Calculated properties

Task: estimate the r2SCAN result for the magnesium mercury tin phosphide MgHgSn$_2$P$_4$ (I-4) (uniaxially strained by -1.6% along [001]).
Answer: lowest optical phonon at the zone centre (negative if imaginary) 52.48 cm⁻¹

Q: What does PBEsol give for the Ti-Pd-Ni-Al compound TiPdNiAl (F-43m)?
A: The lowest optical phonon at the zone centre (negative if imaginary) is 85.65 cm⁻¹.

Task: estimate the PBEsol result for the copper tin arsenide CuSn$_2$As$_3$ (Cc).
Answer: lowest optical phonon at the zone centre (negative if imaginary) 42.82 cm⁻¹

Task: estimate the PBEsol result for the Zr-Pd compound ZrPd (P4/nmm) (keeping the TaPd lattice).
Answer: lowest optical phonon at the zone centre (negative if imaginary) 141.5 cm⁻¹

Task: estimate the PET-MAD-S 1.6 (machine-learned potential) result for the Mg-Sc-Ir-Pt compound MgScIrPt (F-43m).
Answer: lowest optical phonon at the zone centre (negative if imaginary) 115.0 cm⁻¹

Q: What does PBEsol give for the niobium gold carbide Nb$_2$AuC (R-3m) ((10-10) biaxial strain, ε = +0.5%)?
A: The lowest optical phonon at the zone centre (negative if imaginary) is 75.75 cm⁻¹.

Q: What does r2SCAN give for the hafnium zirconium oxide Hf$_5$ZrO$_6$ (P-6)?
A: The lowest optical phonon at the zone centre (negative if imaginary) is 129.9 cm⁻¹.

Q: What does PBEsol give for NaRuF6 (R-3) (-0.5% biaxial strain in the (0001) plane) (remark: doubtful: it relaxed to a cell whose proportions differ from the given one's by over 8%)?
A: The lowest optical phonon at the zone centre (negative if imaginary) is 43.91 cm⁻¹.

Q: What does PBEsol give for L12 NbRu$_3$ (uniaxial ε_[001] = +2%, ε$_⊥$ = 0)?
A: The lowest optical phonon at the zone centre (negative if imaginary) is 133.1 cm⁻¹.

In the lab, unstrained ZnGeP2 (chalcopyrite, I-42d) shows an electronic permittivity of 10.07 and a refractive index of 3.09.
Q: What does PBEsol give for chalcopyrite ZnGeP2 (I-42d) (-1% biaxial strain in the (001) plane)?
A: The lowest optical phonon at the zone centre (negative if imaginary) is 92.38 cm⁻¹, the mean electronic relative permittivity is 12.25 and the long-wavelength refractive index (mean over directions) is 3.500.

Q: What does r2SCAN give for the barium copper phosphide BaCu$_2$P$_2$ (I4/mmm)?
A: The lowest optical phonon at the zone centre (negative if imaginary) is 78.25 cm⁻¹.

Task: estimate the PBEsol result for GeInTe$_2$ (R-3m) (uniaxially strained by +1% along [1-100]).
Answer: lowest optical phonon at the zone centre (negative if imaginary) 61.72 cm⁻¹

Q: What does N12 give for cubic cesium hexabromohafnate?
A: The lowest optical phonon at the zone centre (negative if imaginary) is 28.14 cm⁻¹, the mean electronic relative permittivity is 3.086, the long-wavelength refractive index (mean over directions) is 1.756 and the birefringence (extraordinary less ordinary index) is 0.000.

Task: estimate the PBEsol result for the Ta-Nb-V-Al compound TaNb$_3$V$_4$Al$_4$ (Pmm2) ((001) in-plane biaxial strain of +1%, no out-of-plane cell relaxation).
Answer: lowest optical phonon at the zone centre (negative if imaginary) 80.89 cm⁻¹

Task: estimate the GFN1-xTB (tight binding) result for HfSi3C4 (Amm2).
Answer: lowest optical phonon at the zone centre (negative if imaginary) 104.7 cm⁻¹

Task: estimate the PBEsol result for Ta2Mo2CN (P-3m1).
Answer: lowest optical phonon at the zone centre (negative if imaginary) 68.82 cm⁻¹